SOGGA run on ordered BeS₀.₅Se₀.₅ (No. 115), at 4.5 gigapascals finished: lowest optical-branch frequency at the BZ center (negative for an imaginary mode) = 173.2 cm-1
MACE-MPA-0 (machine-learned potential) run on Rh₂FeAl (No. 123) finished: lowest optical-branch frequency at the BZ center (negative for an imaginary mode) = 119.6 cm-1